First-principles data

Crystal, Space group, System, Method, Remark, Work function [eV]
Al₃ZnTi₂, -, "(100) surface slab, thickness: approx. 8 Å, indexing: ordered cell, substitution: Sn for outermost Al", HSE06 hybrid DFT, -, 4.51
La₇Sr (100), "Immm, orthorhombic", film thickness 7.4 Å, DFT (PBEsol), -, 2.82
NbRuO₄ (001), "P-42₁m, tetragonal", film thickness 11.5 Å, r2SCAN meta-GGA, -, 4.66
RhIn2, Fm-3m, "(111) surface, 3.6 Å film", rMS-RPBEl, -, 4.06
Au5In2Sb2, P-3m1, "(11-20) surface, 8.2 Å film", BEEF-vdW, "doubtful: the cells may differ in a second way, such as a distortion that only some of them made, so their differences needn't come from the stated change", 4.43
Al₃CoLa₃Si₂, -, "(10-10) surface slab, ≈12-Å-thick layer, indices in the ordered crystal's lattice basis", HSE06 hybrid DFT, -, 2.73
VMo2, I4/mmm, "(001) surface, 18.4 Å film", DFT (PBEsol), -, 4.09
MoBa₂O₄ (001), "I4/mmm, tetragonal", film thickness 13.5 Å, r2SCAN meta-GGA, "doubtful: the cell, or its vacuum, may be too small for this result", 1.12
AlIrTiMg (110), "F-43m, cubic", film thickness 8.8 Å, HSE12, -, 3.99
AlMn₂Si (100), "I4/mmm, tetragonal", film thickness 3.7 Å, SOGGA, -, 4.45
NiMoTiHf (110), "F-43m, cubic", film thickness 6.6 Å, r2SCAN meta-GGA, -, 4.34
GaNiCoTi (110), "F-43m, cubic", film thickness 8.2 Å, AM05, -, 4.14
In₂ZnRh₂ (100), "P4/mbm, tetragonal", film thickness 9.8 Å, vdW-DF2, -, 4.24
TlRuOCl₄, "C2/m, monoclinic", "isolated sheet, 2 layers thick", rVV10, doubtful, 6.92
NiZrGe (001), "P4/nmm, tetragonal", film thickness 12.8 Å, r2SCAN+rVV10, -, 3.09
FePd2O6, -, "neutral Pd-on-Fe antisite in a sheet, 36-atom cell", DFT (PBEsol), doubtful, 6.83
Sr3Au2Sn, P4/mmm, "(110) surface, 10.7 Å film", DFT (PBEsol), -, 2.74
MoHfO₄ (100), "Cmmm, orthorhombic", film thickness 6.7 Å, DFT (PBEsol), doubtful, 4.79
PdCoY₄ (001), "C2/c, monoclinic", film thickness 5.1 Å, HSE06 hybrid DFT, -, 2.79
ScLa₂ (10-10), "R32, rhombohedral", film thickness 7.1 Å, r2SCAN meta-GGA, -, 2.78
In2PAs, P4/mmm, "(110) surface, 13.9 Å film", PBEsol+D3(BJ), -, 4.68
Zn₂Ni₆N, -, "(111) surface slab, thickness: approx. 12 Å, indexing: ordered cell, substitution: Cu for outermost Ni", HSE06 hybrid DFT, -, 4.81
Ti₂CSb (11-20), "R-3m, rhombohedral", film thickness 8.0 Å, DFT (PBEsol), -, 3.98
AlTiN₂ (11-20), "R-3m, rhombohedral", film thickness 5.8 Å, DFT (PBEsol), -, 4.03